| crystal | space group | system | theory | C44 [GPa] |
|---|---|---|---|---|
| ordered Ba0.5Sr0.5PtAs0.5P0.5 | P-3m1, no. 164 | superlattice, 2/2 stacking | PET-OMat-S (machine-learned potential) | 25.26 |
| In4AlGaSb6 | P3m1, no. 156 | superlattice, 1/1 stacking | PET-OMat-S (machine-learned potential) | 16.50 |